With transition-state theory on ωB97M(2)//PBE0-D3(BJ), we obtain for the gas-phase reaction MoO2(acac)2 + H2 → MoO2H(acac) + Hacac (acac: acetylacetonato) (remark: not checked against measurements) a log10(k′/s⁻¹), with k′ the pseudo-first-order rate constant at 100 Pa co-reactant and 200 °C of -12.1, a log10(k′/s⁻¹), with k′ the pseudo-first-order rate constant at 100 Pa co-reactant and 300 °C of -9.2 and a log10(k′/s⁻¹), with k′ the pseudo-first-order rate constant at 100 Pa co-reactant and 400 °C of -7.2.